{"compound": "reactant complex of the gas-phase protolysis MoO2F2 + HN(CH3)2 → MoO2(N(CH3)2)F + HF", "system": "spin singlet", "method": "PW6B95-D3(BJ)//ωB97X-D3(BJ)", "remark": "not checked against measurements", "enthalpy at 298 K relative to the separated reactants [kJ/mol]": -106.3}
{"compound": "product complex of the gas-phase ligand exchange Ir(Me-amd)(CO)2 + Al(CH3)3 → Ir(CH3)(CO)2 + Al(Me-amd)(CH3)2", "system": "singlet; Me-amd: N,N'-dimethylacetamidinate", "method": "ωB97M-V//ωB97X-D3(BJ)", "remark": "not checked against measurements", "enthalpy at 298 K relative to the separated reactants [kJ/mol]": -173.9}
{"compound": "reactant complex of the gas-phase reaction Hf(CH3CH(CH3)O)4 + SiH3NHSiH3 → Hf(CH3CH(CH3)O)3(N(SiH3)2) + CH3CH(CH3)OH", "system": "singlet; second reactant: a molecular model of an imide bridge; surface modeled: silicon nitride", "method": "PBE0-D3(BJ)//ωB97X-D3(BJ)", "remark": "not checked against measurements", "enthalpy at 298 K relative to the separated reactants [kJ/mol]": -53.9}
{"compound": "the product complex of the gas-phase ligand exchange Ti(CH3)2I2 + Al(CH3)3 → Ti(CH3)3I + Al(CH3)2I", "system": "singlet", "method": "r2SCAN-D4//ωB97X-D3(BJ)", "remark": "not checked against measurements", "enthalpy at 298 K relative to the separated reactants [kJ/mol]": -26.4}
{"compound": "prereaction complex for the ligand exchange InF3(g) + BCl3(g) → InClF2(g) + BCl2F(g)", "system": "spin singlet", "method": "r2SCAN-D4//ωB97X-D3(BJ)", "remark": "not checked against measurements", "enthalpy at 298 K relative to the separated reactants [kJ/mol]": -42.7}
{"compound": "exit-channel complex of the gas-phase ligand exchange InF3 + Al(N(CH3)2)3 → In(N(CH3)2)F2 + Al(N(CH3)2)2F", "system": "spin singlet", "method": "ωB97M-V//ωB97X-D3(BJ)", "remark": "not checked against measurements", "enthalpy at 298 K relative to the separated reactants [kJ/mol]": -327.2}
{"compound": "prereaction complex for gas-phase formation of ScF3 and HCl from ScClF2 and HF by protonolysis", "system": "spin singlet", "method": "PW6B95-D3(BJ)//ωB97X-D3(BJ)", "remark": "not checked against measurements", "enthalpy at 298 K relative to the separated reactants [kJ/mol]": -74.6}
{"compound": "prereaction complex for the ligand exchange WH2F4(g) + BH3(g) → WH3F3(g) + BH2F(g)", "system": "spin singlet", "method": "r2SCAN-D4//ωB97X-D3(BJ)", "remark": "not checked against measurements", "enthalpy at 298 K relative to the separated reactants [kJ/mol]": -121.7}
{"compound": "the reactant complex of the gas-phase ligand exchange TaH3Br2 + AlH3 → TaH4Br + AlH2Br", "system": "singlet", "method": "PBE0-D3(BJ)//ωB97X-D3(BJ)", "remark": "not checked against measurements", "enthalpy at 298 K relative to the separated reactants [kJ/mol]": -167.7}
{"compound": "prereaction complex for the ligand exchange Pt(CH2CHCH2)2(g) + AlH3(g) → PtH(CH2CHCH2)(g) + AlH2(CH2CHCH2)(g)", "system": "spin singlet", "method": "PBE0-D3(BJ)//ωB97X-D3(BJ)", "remark": "not checked against measurements", "enthalpy at 298 K relative to the separated reactants [kJ/mol]": -73.8}
{"compound": "prereactive complex in the gas-phase abstraction reaction of Cl atoms with Zn(CH3)2 forming Zn(CH2)(CH3) and HCl", "system": "spin-1/2 state", "method": "r2SCAN-D4//ωB97X-D3(BJ)", "remark": "not checked against measurements", "enthalpy at 298 K relative to the separated reactants [kJ/mol]": -189.6}
{"compound": "the reactant complex of the gas-phase oxidative addition Rh(EtCp)(CO) + SiH2Cl2 → Rh(SiH2Cl)(EtCp)Cl(CO)", "system": "singlet", "method": "ωB97M-V//ωB97X-D3(BJ)", "remark": "not checked against measurements", "enthalpy at 298 K relative to the separated reactants [kJ/mol]": -71.8}
{"compound": "the product complex of the gas-phase protolysis Cu(hfac)(vtms) + HI → Cu(vtms)I + Hhfac", "system": "singlet; Hhfac: hexafluoroacetylacetone (enol), hfac: hexafluoroacetylacetonate, vtms: vinyltrimethylsilane, SiC5H12", "method": "PW6B95-D3(BJ)//ωB97X-D3(BJ)", "remark": "not checked against measurements", "enthalpy at 298 K relative to the separated reactants [kJ/mol]": -41.9}
{"compound": "complex between the products Pt(CH2CHCH2)I and CH3CHCH2 of the gas-phase Pt(CH2CHCH2)2 + HI protolysis", "system": "spin singlet", "method": "PW6B95-D3(BJ)//ωB97X-D3(BJ)", "remark": "not checked against measurements", "enthalpy at 298 K relative to the separated reactants [kJ/mol]": -149.0}
{"compound": "the reactant complex of the gas-phase protolysis RuF5 + HCl → RuClF4 + HF", "system": "quartet", "method": "r2SCAN-D4//ωB97X-D3(BJ)", "remark": "not checked against measurements", "enthalpy at 298 K relative to the separated reactants [kJ/mol]": -77.8}
{"compound": "post-reactive complex for RhF6 + Ga(CH3)3 → Rh(CH3)F5 + Ga(CH3)2F (ligand exchange, gas phase)", "system": "spin multiplicity 4", "method": "ωB97M-V//ωB97X-D3(BJ)", "remark": "not checked against measurements", "enthalpy at 298 K relative to the separated reactants [kJ/mol]": -528.6}